Simulation summary

PBEsol run on a 5-atom Ag cluster on θ-TaN(0001), with a full layer of NH in the places of the next N, lowest heaped or upright form (remark: an idealized termination) finished: d_min(Ag-Ag) in the cluster = 2.58 Å, nearest-neighbor distance to a surface H atom = 2.19 Å, Bader charge transfer from the cluster to the support (positive when the cluster loses electrons) = 0.29 e, sum of the Hirshfeld spin moments of the cluster atoms = 0.0 μ_B, adhesion energy from a single-point free-cluster reference at the supported geometry (positive if bound) = 1.80 eV
r2SCAN+rVV10 run on cluster of 6 Ag atoms on the bare TaC(100) surface, lowest in energy among the flat-lying isomers finished: d_min(Ag-Ag) in the cluster = 2.76 Å, nearest-neighbor distance to a surface C atom = 2.51 Å, Bader charge transfer from the cluster to the support (positive when the cluster loses electrons) = -0.54 e, sum of the Hirshfeld spin moments of the cluster atoms = 0.0 μ_B, adhesion energy from a single-point free-cluster reference at the supported geometry (positive if bound) = 6.83 eV
PBEsol run on cluster of 6 Ag atoms on the clean β-Mo₂N(001) surface, lowest in energy among the flat-lying isomers finished: d_min(Ag-Ag) in the cluster = 2.65 Å, nearest-neighbor distance to a surface N atom = 2.43 Å, Bader charge transfer from the cluster to the support (positive when the cluster loses electrons) = -1.13 e, sum of the Hirshfeld spin moments of the cluster atoms = 0.0 μ_B, adhesion energy from a single-point free-cluster reference at the supported geometry (positive if bound) = 9.64 eV
r2SCAN+rVV10 run on cluster of 6 Ag atoms on Pt(111), lowest in energy among the flat-lying isomers (remark: the program warned about an electronic state) finished: d_min(Ag-Ag) in the cluster = 2.82 Å, nearest-neighbor distance to a surface Pt atom = 2.72 Å, Bader charge transfer from the cluster to the support (positive when the cluster loses electrons) = 1.02 e, sum of the Hirshfeld spin moments of the cluster atoms = 0.0 μ_B, adhesion energy from a single-point free-cluster reference at the supported geometry (positive if bound) = 10.27 eV
r2SCAN+rVV10 run on cluster of 3 Ag atoms on the bare MgO(100) surface, lowest-energy 3D or upright configuration finished: d_min(Ag-Ag) in the cluster = 2.60 Å, nearest-neighbor distance to a surface O atom = 2.32 Å, Bader charge transfer from the cluster to the support (positive when the cluster loses electrons) = -0.23 e, sum of the Hirshfeld spin moments of the cluster atoms = 0.8 μ_B, adhesion energy from a single-point free-cluster reference at the supported geometry (positive if bound) = 1.67 eV
r2SCAN+rVV10 run on cluster of 4 Ag atoms on the bare (0001) surface of α-Al₂O₃, lowest in energy among the flat-lying isomers (remark: the flat form isn't level) finished: d_min(Ag-Ag) in the cluster = 2.73 Å, nearest-neighbor distance to a surface O atom = 2.46 Å, Bader charge transfer from the cluster to the support (positive when the cluster loses electrons) = 0.01 e, sum of the Hirshfeld spin moments of the cluster atoms = 0.0 μ_B, adhesion energy from a single-point free-cluster reference at the supported geometry (positive if bound) = 3.61 eV
r2SCAN+rVV10 run on cluster of 5 Ag atoms on the 2×1-reconstructed Si(100) surface with one H adsorbed on each dimer atom, lowest in energy among the flat-lying isomers finished: d_min(Ag-Ag) in the cluster = 2.61 Å, nearest-neighbor distance to a surface H atom = 1.90 Å, Bader charge transfer from the cluster to the support (positive when the cluster loses electrons) = 0.20 e, sum of the Hirshfeld spin moments of the cluster atoms = 0.0 μ_B, adhesion energy from a single-point free-cluster reference at the supported geometry (positive if bound) = 2.86 eV
r2SCAN+rVV10 run on supported Ag_6 cluster on bare WC(0001), W-terminated, lowest-energy 3D or upright configuration finished: d_min(Ag-Ag) in the cluster = 2.65 Å, nearest-neighbor distance to a surface W atom = 2.75 Å, Bader charge transfer from the cluster to the support (positive when the cluster loses electrons) = -1.16 e, sum of the Hirshfeld spin moments of the cluster atoms = 0.0 μ_B, adhesion energy from a single-point free-cluster reference at the supported geometry (positive if bound) = 10.17 eV
r2SCAN+rVV10 run on Ag cluster (n = 6) deposited on α-cristobalite SiO₂(101) with 4.9 Q³ (single) silanols per nm², lowest in energy among the flat-lying isomers (remark: the flat form isn't level) finished: d_min(Ag-Ag) in the cluster = 2.64 Å, nearest-neighbor distance to a surface H atom = 2.31 Å, Bader charge transfer from the cluster to the support (positive when the cluster loses electrons) = 0.16 e, sum of the Hirshfeld spin moments of the cluster atoms = 0.0 μ_B, adhesion energy from a single-point free-cluster reference at the supported geometry (positive if bound) = 1.54 eV
r2SCAN+rVV10 run on cluster of 3 Ag atoms on the bare GaN(10-10) surface, lowest-energy 3D or upright configuration finished: d_min(Ag-Ag) in the cluster = 2.62 Å, nearest-neighbor distance to a surface N atom = 2.26 Å, Bader charge transfer from the cluster to the support (positive when the cluster loses electrons) = 0.29 e, sum of the Hirshfeld spin moments of the cluster atoms = 0.4 μ_B, adhesion energy from a single-point free-cluster reference at the supported geometry (positive if bound) = 3.13 eV
r2SCAN+rVV10 run on a 2-atom Ag cluster on monolayer h-BN, lowest heaped or upright form finished: d_min(Ag-Ag) in the cluster = 2.52 Å, nearest-neighbor distance to a surface N atom = 2.44 Å, Bader charge transfer from the cluster to the support (positive when the cluster loses electrons) = -0.04 e, sum of the Hirshfeld spin moments of the cluster atoms = 0.0 μ_B, adhesion energy from a single-point free-cluster reference at the supported geometry (positive if bound) = 0.59 eV
r2SCAN+rVV10 run on 5-atom Ag cluster on Ru(0001), with a full layer of H in fcc hollows, lowest in energy among the flat-lying isomers finished: d_min(Ag-Ag) in the cluster = 2.74 Å, nearest-neighbor distance to a surface H atom = 2.08 Å, Bader charge transfer from the cluster to the support (positive when the cluster loses electrons) = 0.66 e, sum of the Hirshfeld spin moments of the cluster atoms = 0.0 μ_B, adhesion energy from a single-point free-cluster reference at the supported geometry (positive if bound) = 5.01 eV
r2SCAN+rVV10 run on Ag(111)-supported Ag5 cluster, lowest in energy among the flat-lying isomers finished: d_min(Ag-Ag) in the cluster = 2.80 Å, nearest-neighbor distance to a surface Ag atom = 2.75 Å, Bader charge transfer from the cluster to the support (positive when the cluster loses electrons) = -0.01 e, sum of the Hirshfeld spin moments of the cluster atoms = 0.0 μ_B, adhesion energy from a single-point free-cluster reference at the supported geometry (positive if bound) = 6.68 eV
r2SCAN+rVV10 run on Ag_4 cluster on monolayer WSe₂, lowest in energy among the flat-lying isomers (remark: the flat form may be barely stable, or a saddle) finished: d_min(Ag-Ag) in the cluster = 2.62 Å, nearest-neighbor distance to a surface Se atom = 2.73 Å, Bader charge transfer from the cluster to the support (positive when the cluster loses electrons) = 0.20 e, sum of the Hirshfeld spin moments of the cluster atoms = 0.0 μ_B, adhesion energy from a single-point free-cluster reference at the supported geometry (positive if bound) = 1.43 eV
r2SCAN+rVV10 run on cluster of 4 Ag atoms on Mo(110), lowest-energy 3D or upright configuration finished: d_min(Ag-Ag) in the cluster = 2.72 Å, nearest-neighbor distance to a surface Mo atom = 2.75 Å, Bader charge transfer from the cluster to the support (positive when the cluster loses electrons) = -0.70 e, sum of the Hirshfeld spin moments of the cluster atoms = 0.0 μ_B, adhesion energy from a single-point free-cluster reference at the supported geometry (positive if bound) = 7.69 eV
r2SCAN+rVV10 run on 5-atom Ag cluster on TiN(111) terminated by a complete F layer at the positions of the next N layer, lowest-energy 3D or upright configuration (remark: an idealized termination) finished: d_min(Ag-Ag) in the cluster = 2.64 Å, nearest-neighbor distance to a surface F atom = 2.59 Å, Bader charge transfer from the cluster to the support (positive when the cluster loses electrons) = 0.40 e, sum of the Hirshfeld spin moments of the cluster atoms = 0.7 μ_B, adhesion energy from a single-point free-cluster reference at the supported geometry (positive if bound) = 0.75 eV
r2SCAN+rVV10 run on cluster of 5 Ag atoms on the bare GaAs(110) surface, lowest-energy 3D or upright configuration finished: d_min(Ag-Ag) in the cluster = 2.66 Å, nearest-neighbor distance to a surface As atom = 2.50 Å, Bader charge transfer from the cluster to the support (positive when the cluster loses electrons) = 0.15 e, sum of the Hirshfeld spin moments of the cluster atoms = 0.5 μ_B, adhesion energy from a single-point free-cluster reference at the supported geometry (positive if bound) = 5.14 eV